Computed values

When the reaction Mo(cht)(CO)3 → C10H7MoO3* + H* (by C-H scission, on the surface's metal atoms; Mo(cht)(CO)3 = tricarbonyl(cycloheptatriene)molybdenum) at a full inhibitor layer of butanethiol (bound by BuSH → C4H9S* + ½ H2; 5.6 per nm²), less one molecule per cell, on bare TiN(100) (1.78 nm² cell, gas at 10 Pa) is calculated with transition-state theory on rev-vdW-DF2//r2SCAN+rVV10 (remark: not checked against measurements; from a constrained structure, not a true saddle; the inhibitors move aside, over an unknown barrier; the reference layer relaxed to a lower form; with estimated vibrations), the log10 of the rate constant from the adsorbed state in s⁻¹ at 250 °C is -21.9.
When the reaction O-H* + HfCp2Me2 → O-Hf(C5H5)Me2* + CpH (HfCp2Me2 = bis(cyclopentadienyl)dimethylhafnium) at a full inhibitor layer of aniline (bound by aniline + OH* → C6H6N* + H2O; 4.2 per nm²) on a-HfO2 with an OH site density of 6.7 sites/nm² (1.19 nm² slab cell, gas phase at 10 Pa) is calculated with transition-state theory on HSE06-D3(BJ)//r2SCAN+rVV10 (remark: not checked against measurements; from a constrained structure, not a true saddle; one patch of a glass that a learned potential made; with estimated vibrations), the log10 of the rate constant from the adsorbed state in s⁻¹ at 250 °C is -48.5.
We ran transition-state theory on optB88-vdW//r2SCAN+rVV10 on the reaction RuO4 → RuO4* (in which the surface's Si-N bond parts) at a full inhibitor layer of 2,2,6,6-tetramethyl-3,5-heptanedione (enol) (bound by Hthd + NH2* → C11H19O2* + NH3; 1.7 per nm²), less one molecule per cell, on amorphous Si3N4 with 4.3 NH2 and 4.3 NH per 100 Å² of surface (1.16 nm² slab cell, gas phase at 10 Pa) (remark: not checked against measurements; from a constrained structure, not a true saddle; its edge-sharing tetrahedra may be unusually reactive; one patch of a glass that a learned potential made; the reference layer relaxed to a lower form; the slab has a lower form; with estimated vibrations) and found that its log10 of the rate constant from the adsorbed state in s⁻¹ at 250 °C is -30.5.
We ran transition-state theory on rev-vdW-DF2//r2SCAN+rVV10 on the reaction HfCp(NMe2)3 → Hf(C5H5)(NMe2)2* + NMe2* (HfCp(NMe2)3 = (cyclopentadienyl)tris(dimethylamido)hafnium) on H/Ru(0001) (θ = 1 ML, fcc hollows) (1.01 nm² slab cell, gas phase at 10 Pa) (remark: this method missed its lab check on sticking probabilities; a lower path may exist; a lower, reacted state exists; another reaction may be faster; crowded by its periodic images; with estimated vibrations) and found that its log10 of the rate constant from the adsorbed state in s⁻¹ at 250 °C is -6.1.
When the reaction Ru(tmm)(CO)3 → Ru(tmm)(CO)2* + CO (Ru(tmm)(CO)3 = tricarbonyl(trimethylenemethane)ruthenium) at a full inhibitor layer of butylphosphonic acid (bound by BuPO3H2 + OH* → PC4H10O3* + H2O; 3.4 per nm²) on a-TiO2 with an OH site density of 4.1 sites/nm² (1.46 nm² slab cell, gas phase at 10 Pa) is calculated with transition-state theory on rev-vdW-DF2//r2SCAN+rVV10 (remark: not checked against measurements; one patch of a glass that a learned potential made; with estimated vibrations), the log10 of the rate constant from the adsorbed state in s⁻¹ at 250 °C is -10.5.
We ran transition-state theory on HSE06-D3(BJ)//r2SCAN+rVV10 on the reaction acetone → C3H6O(CH3)* (in which the surface's Si-C bond parts, with what it took from the surface in brackets) on amorphous SiO2 with a methylated surface, used as a model of SiOCH, having 2.8 Si-CH3 and 1.4 OH per square nanometer (1.45 nm² slab cell, gas phase at 10 Pa) (remark: r2SCAN+rVV10 missed its lab check on sticking probabilities; one patch of a glass that a learned potential made; the slab may have a lower form; with estimated vibrations) and found that its log10 of the rate constant from the adsorbed state in s⁻¹ at 250 °C is -18.1.
We ran transition-state theory on rev-vdW-DF2//r2SCAN+rVV10 on the reaction [C5H7O2]* + MoOF4 → F* + [C5H7O2]MoOF3* at a full inhibitor layer of acetylacetone (enol) (bound by Hacac → C5H7O2* + ½ H2; 2.7 per nm²) on clean (110) facet of W (1.48 nm² slab cell, gas phase at 10 Pa) (remark: not checked against measurements; an unconfirmed saddle; the adsorbed precursor is ionized, so this holds only at about one per cell; with estimated vibrations) and found that its log10 of the rate constant from the adsorbed state in s⁻¹ at 400 °C is 3.3.
We ran transition-state theory on optB88-vdW//r2SCAN+rVV10 on the reaction [C2F3O2]* + MoO2Cl2 → Cl* + [C2F3O2]MoO2Cl* at a full inhibitor layer of CF3COOH (bound by CF3COOH + OH* → C2O2F3* + H2O; 3.6 per nm²), less one molecule per cell, on amorphous Al2O3 with 7.2 OH per nm² (1.11 nm² cell, gas at 10 Pa) (remark: not checked against measurements; one patch of a glass that a learned potential made; the slab has a lower form; with estimated vibrations) and found that its log10 of the rate constant from the adsorbed state in s⁻¹ at 400 °C is 0.7.
We ran transition-state theory on optB88-vdW//r2SCAN+rVV10 on the reaction [C2H5O]* + RuCp2 → C5H5* + [C2H5O]Ru(C5H5) (RuCp2 = bis(cyclopentadienyl)ruthenium) at a full inhibitor layer of ethanol (bound by EtOH → C2H5O* + ½ H2; 4.7 per nm²), less one molecule per cell, on bare Cu(111) (1.48 nm² cell, gas at 10 Pa) (remark: not checked against measurements; a lower path may exist; an inhibitor lifts off the surface, over an unknown barrier; from a constrained structure, not a true saddle; the true top may be higher; with estimated vibrations) and found that its log10 of the rate constant from the adsorbed state in s⁻¹ at 250 °C is -12.6.
When the reaction aniline → C6H6N* + H* (by C-H scission) on bare WC(0001), ending in W (0.88 nm² slab cell, gas phase at 10 Pa) is calculated with transition-state theory on rev-vdW-DF2//r2SCAN+rVV10 (remark: this method missed its lab check on sticking probabilities; with estimated vibrations), the log10 of the rate constant from the adsorbed state in s⁻¹ at 250 °C is 3.0.
When the reaction Ru(EtCp)(NC4H4) → Ru(NC4H4)* + EtCp* (Ru(EtCp)(NC4H4) = (ethylcyclopentadienyl)(pyrrolyl)ruthenium) on Cu2O(100) with 5.6×10¹⁴ cm⁻² bridging OH (copper native oxide model) (1.43 nm² slab cell, gas phase at 10 Pa) is calculated with transition-state theory on HSE06-D3(BJ)//r2SCAN+rVV10 (remark: r2SCAN+rVV10 missed its lab check on sticking probabilities; with estimated vibrations), the log10 of the rate constant from the adsorbed state in s⁻¹ at 250 °C is -23.8.
We ran transition-state theory on rev-vdW-DF2//r2SCAN+rVV10 on the reaction Mo(cht)(CO)3 → Mo(cht)(CO)2* + CO* (Mo(cht)(CO)3 = tricarbonyl(cycloheptatriene)molybdenum) at a full inhibitor layer of butylphosphonic acid (bound by BuPO3H2 → PC4H10O3* + ½ H2; 5.9 per nm²), less one molecule per cell, on clean (110) facet of Mo (1.54 nm² slab cell, gas phase at 10 Pa) (remark: not checked against measurements; from a constrained structure, not a true saddle; the inhibitors move aside, over an unknown barrier; the reference layer relaxed to a lower form; with estimated vibrations) and found that its log10 of the rate constant from the adsorbed state in s⁻¹ at 250 °C is -67.4.
We ran transition-state theory on HSE06-D3(BJ)//r2SCAN+rVV10 on the reaction O-H* + Hf(MeCp)2Me(OMe) → O-Hf(MeCp)2(OMe)* + CH4 (Hf(MeCp)2Me(OMe) = methoxo(methyl)bis(methylcyclopentadienyl)hafnium) on hydroxylated m-ZrO2(-111) with 4.5 bridging OH/nm² (1.33 nm² slab cell, gas phase at 10 Pa) (remark: r2SCAN+rVV10 missed its lab check on sticking probabilities; includes a rearrangement of the surface; other bonds change too; with estimated vibrations) and found that its log10 of the rate constant from the adsorbed state in s⁻¹ at 250 °C is 7.9.
We ran transition-state theory on ωB97M-V//r2SCAN+rVV10 on the reaction O-H* + HfCl4 → O-HfCl3* + HCl at a full inhibitor layer of (dimethylamino)trimethylsilane (bound by SiMe3(NMe2) + H* → SiC3H9* + C2H7N; 2.5 per nm²) on a-Si2N2O with mixed termination (1.7 NH2 + 3.4 OH + 3.4 NH per nm²) (1.18 nm² slab cell, gas phase at 10 Pa) (remark: not checked against measurements; from a constrained structure, not a true saddle; its edge-sharing tetrahedra may be unusually reactive; one patch of a glass that a learned potential made; the slab has a lower form; with estimated vibrations) and found that its log10 of the rate constant from the adsorbed state in s⁻¹ at 250 °C is -9.1.
We ran transition-state theory on optB88-vdW//r2SCAN+rVV10 on the reaction butanal → C4H7O* + H* (as an enolate) on amorphous WO3 with 4.1 OH/nm² (model of the native oxide on W) (1.46 nm² slab cell, gas phase at 10 Pa) (remark: r2SCAN+rVV10 missed its lab check on sticking probabilities; a lower path may exist; one patch of a glass that a learned potential made; with estimated vibrations) and found that its log10 of the rate constant from the adsorbed state in s⁻¹ at 250 °C is -1.0.